Simulation summary

formula & symmetry & system & method & remark & result \\
\hline
molybdenite (MoS$_{2}$) & No. 194 & N substituting for S adjacent to W substituting for Mo, 2H polytype, at the measured lattice, charge -1, Cs symmetry, local vibrational mode: the highest of 4 & RPBE & - & harmonic wavenumber ν̃ 581 cm⁻¹ \\
transition state of the gas-phase ligand exchange Ir(acac)(cod) + BCl3 → Ir(cod)Cl + BCl2OC(CH3)(CHC(CH3)(O)) & - & singlet path, step 1 of 2; acac: acetylacetonate, cod: 1,5-cyclooctadiene & ωB97X-D3(BJ) & - & r_B–O (bond formed during the reaction) 2.19 Å; B–O Mayer BO (bond made in the reaction) 0.21 \\
diamond cubic Si & Fd-3m & S on Si's site next to interstitial F, charge 0, spin 1/2, about Cs symmetry, nucleus: S with 3 Si at 2.31 Å and 1 F at 2.47 Å, part of the defect, 2.31 Å from the atom with the most spin & PBEsol on HSE06 geometries & probably depends on the cell's size; sensitive to the k-mesh & e²Qq/h of ³³S 22.1 MHz; spin-up minus spin-down electron count in the atom's Voronoi cell 0.033 electrons \\
amorphous InGaO_x (In/Ga = 1/5) & - & Ga atom (bonded to 4 O; 3.22 Å from the defect) at an O vacancy (charge +2; the missing O was bonded to 1 In and 2 Ga; nearest metals Ga at 1.7 Å, Ga at 2.3 Å, In at 2.5 Å, Ga at 3.0 Å and Ga at 3.2 Å) & DFT-r2SCAN & not checked against measurements; a learned potential made the glass; without the cell's charged background, about 0.2 eV higher per unit of positive charge; with the core hole its sign may differ & Ga 1s binding energy shift in the initial-state approximation, relative to the Ga mean in the pristine film -0.18 eV; initial-state ΔBE(Ga 1s) vs. the same atom without the defect 0.27 eV \\
tetragonal WSi$_{2}$ & No. 139 & Be substituting for W & DFT-r2SCAN & - & net Bader charge of beryllium 1.54 e; μ(Be) 0 μ_B; relaxation volume ΔV$_{rel}$ -0.4 Å³; shortest Be-Si interatomic distance 2.46 Å; shortest Be-W interatomic distance 2.89 Å \\
the reaction MoH2Cp2* → MoH2(Cp)* + (Cp)* on Mo(110) precovered with 11.4 H per nm² & - & 1.75 nm² cell & harmonic transition-state theory on r2SCAN+rVV10//rev-vdW-DF2 & the same calculation in rev-vdW-DF2 missed its lab check on clean surfaces' barriers; an adsorbate's ring lies on the surface, and has nearly left its metal; an adsorbed state may be short-lived; may be too fast, as any rise to the separated fragments isn't counted & lg(k$_{fwd}$/s⁻¹) at 200 °C 10.1; lg(k$_{fwd}$/s⁻¹) at 300 °C 10.5; lg(k$_{fwd}$/s⁻¹) at 400 °C 10.8 \\
rutile SnO$_{2}$ & - & Be substituting for Sn, charge -2, Be relaxed off the site & HSE06 (partly with r2SCAN force constants) + T-matrix & not checked against measurements; the defect's scattering is probably a little low; a charged defect's resonance can depend on the cell's size & first (lowest) phonon-scattering resonance frequency, from phase shifts, whether sharp or broad 4.7 THz \\
initially bare NiSi(010) surface (Pnma, shortest axis b) at an adsorbed O coverage of 10.6 nm⁻² & - & removal of one surface atom as NiO(g), 1.13 nm² cell & r2SCAN+rVV10 & not checked against measurements; a rebuilt layer, which a real surface needn't reach; an upper bound; the starting surface has a lower form & lowest-energy removal cost among the sites examined, any ligands taken off the surface 8.62 eV \\